- pristine W(110), reaction Hf(OtBu)4 → Hf(OtBu)3* + OtBu* (Hf(OtBu)4 = tetrakis(tert-butoxo)hafnium) at a full inhibitor layer of butanethiol (bound by BuSH → C4H9S* + ½ H2; 6.1 per nm²), 1.48 nm² supercell, gas pressure 10 Pa: transition-state theory on optB88-vdW//r2SCAN+rVV10 (remark: not checked against measurements; a surface atom is drawn up, over an unknown barrier; from a constrained structure, not a true saddle; with estimated vibrations) log10 k_fwd (k_fwd in s⁻¹, adsorbed reactant) at 250 °C -86.3